According to DFT-PBEsol, BeZnTe₂ in P4̄m2 (+1.6% strain along the [110] axis, no transverse cell relaxation) has an energy relative to the unstrained structure of 1.521 meV per atom and a σ_uniaxial (tensile > 0) of 1.298 GPa.
At the DFT (LDA) level, Sc₂Se₃ in R3̄m shows a hole effective mass mh* harmonically averaged over directions of 0.619 m_e, a G_VRH of 23.81 GPa, a polycrystalline Young's modulus (Hill) of 59.62 GPa, an elastic stiffness c11 of 107.5 GPa and an elastic stiffness c12 of 26.57 GPa.